Simulation summary

Sr3Pd8Zn (R3m) by DFT-r2SCAN => product of resistivity and electron mean free path along the least favourable axis 19.5 ×10⁻¹⁶ Ω m²
Sr2YPd4Ge3 (P-4m2, No. 115) by DFT-r2SCAN => shear modulus 29.4 GPa, Young modulus 79.1 GPa, Poisson coefficient 0.35, theoretical density 7.13 g/cm^3, bulk modulus under hydrostatic loading 85.1 GPa, A_U 0.28